Simulation summary

r2SCAN predicts that an O atom (bonded to 2 In, 1 Ga and 1 Zn; 3.17 Å from the defect) at an O vacancy holding one H (charge -1; as H on metal; the missing O was bonded to 2 In and 1 Zn; nearest metals In at 2.0 Å, In at 2.1 Å, Zn at 2.4 Å, Ga at 2.8 Å and Ga at 2.9 Å) in amorphous InGaZnO4 (a-InGaZnO4) (remark: such values missed their lab check; a learned potential made the glass; metals trap two of the electrons, and in HSE06 such forms are almost never as stable as charge +1) has a ¹⁷O NMR quadrupolar coupling parameter C_Q of -2.71 MHz and a η (EFG) of 0.72.
PBEsol ΔSCF on r2SCAN+rVV10 geometries gives a C atom (bonded to 3 H and Si; one of 3 alike) of intact adsorbed SiHMe3 on amorphous SiO2 after drying, with 1.4 free OH/nm² and exposed, strained Si centers (areal coverage of 0.69 per square nanometer) (remark: not checked against measurements; one small patch, and a learned potential made the glass; the surface is metastable, as it has a lower form; at best metastable, as a reacted form is lower) a core-level C 1s binding-energy shift (relative to C bonded to 3 H and Si in gaseous SiHMe3) of 0.48 eV.